Computed values

With MS-PBEl, we obtain for the (1 0 0) facet of Sn₂Mg₂Sr (space group No. 129) (7.1 Å slab) a calculated lowest direct band-gap energy E_dir of 0.305 eV.
Calculations on a (11-20)-oriented slab of ordered K₀.₅Na₀.₅GeAs (approximately 8 Å thick, with Ag on the outermost Na sites) with DFT-PBEsol (remark: doubtful: the cells may differ in a second way, such as a distortion that only some of them made, so their differences needn't come from the stated change) yield a calculated lowest direct band-gap energy E_dir of 0.746 eV.
With BEEF-vdW, we obtain for a nanosheet of Ge₂PtS₂Te₂ (space group No. 12) (3 ML) a calculated lowest direct band-gap energy E_dir of 0.669 eV.
With MGGAC, we obtain for a nanosheet of CdI2-type CaI₂ (space group No. 164) (1L) a calculated lowest direct band-gap energy E_dir of 5.498 eV.